First-principles data

- cubic Yb4As3 in No. 220: r2SCAN meta-GGA (remark: the magnetic order is undecided) magnetic moment 0.00 μB/atom
- monoclinic KSr2Si2PN6 in No. 14: r2SCAN meta-GGA magnetic moment 0.00 μB/atom
- rhombohedral NaZr2B5 in No. 166: r2SCAN+rVV10 magnetic moment 0.00 μB/atom
- orthorhombic SnB2O4 in No. 40: r2SCAN meta-GGA magnetic moment 0.00 μB/atom